T-YNbO₄, +2% biaxial strain in the (001) plane
functional: r²SCAN-L
electron effective mass m*: 2.32 m_e

C₁₄H₁₀N₄O₄ [P1̄], -0.8% uniaxial strain along [100]
functional: LDA
electron effective mass m*: 3.55 m_e